First-principles data

| crystal | case | method | remark | result |
|---|---|---|---|---|
| gaseous Hf(OMe)4(NMe3) | name: tetramethoxo(trimethylamine)hafnium | binary-encounter-Bethe (BEB) theory on G0W0 levels//ωB97X-D3(BJ) | not checked against measurements | kiz (Maxwellian, Te = 2 eV) 8.6e-16 m³/s; kiz (Maxwellian, Te = 3 eV) 7e-15 m³/s; kiz (Maxwellian, Te = 5 eV) 4.6e-14 m³/s; kiz (Maxwellian, Te = 10 eV) 2.4e-13 m³/s |
| corundum (Al₂O₃) | hafnium substitutional on aluminum neighboring hydrogen in an interstitial position, lowest-energy configuration for each charge state | HSE | not checked against measurements | P_min (q = 0), lowest principal value of the elastic dipole tensor Pij (P > 0 for expansion) 12.7 eV; P2 (q = 0), elastic dipole tensor eigenvalue with P1 ≤ P2 ≤ P3 (positive for expansion) 24.6 eV; elastic dipole tensor, max. principal value (q = 0, > 0 for expansion) 24.6 eV |